Computed values

Compound	Space group	System	Functional	Remark	Result	measured
Ti2ZrHfSi4	Pmmm	at a pressure of 6 GPa	DFT-r2SCAN	-	D(E) averaged from about 0.2 eV below to about 0.2 eV above E_F 0.462 states/eV per atom	-
CrHfN2	P-3m1	-	DFT-PBEsol	-	D(E) averaged from about 0.2 eV below to about 0.2 eV above E_F 0.353 states/eV per atom; Fermi velocity averaged over the Fermi surface 3.368 10⁵ m/s; spin polarization P close to the Fermi level 29.46 %; maximum atom-resolved spin moment 2.145 μB	-
rock salt CdTe	-	-	DFT-r2SCAN	-	D(E) averaged from about 0.2 eV below to about 0.2 eV above E_F 0.341 states/eV per atom; Fermi velocity averaged over the Fermi surface 5.220 10⁵ m/s	-
Ni	Im-3m	-	DFT-PBEsol	-	D(E) averaged from about 0.2 eV below to about 0.2 eV above E_F 1.790 states/eV per atom; Fermi velocity averaged over the Fermi surface 2.481 10⁵ m/s; spin polarization P close to the Fermi level -69.19 %; maximum atom-resolved spin moment 0.595 μB	Ni (fcc, Fm-3m): ordered moment = 0.6 μB (for Ni, 0 K, neutron diffraction)
Ga2B3N4As	R3m	+1.2% biaxial strain in the (0001) plane	DFT-r2SCAN	-	D(E) averaged from about 0.2 eV below to about 0.2 eV above E_F 0.123 states/eV per atom	-
LiCuSn	P63/mmc	-	DFT-PBEsol	doubtful	D(E) averaged from about 0.2 eV below to about 0.2 eV above E_F 0.249 states/eV per atom	-
Al6Ru3Ti	Amm2	at a pressure of 10 GPa	DFT-PBEsol	-	D(E) averaged from about 0.2 eV below to about 0.2 eV above E_F 0.401 states/eV per atom	-
hexagonal Co2Ge	P63/mmc	at 10 GPa	DFT-PBEsol	-	D(E) averaged from about 0.2 eV below to about 0.2 eV above E_F 0.998 states/eV per atom	-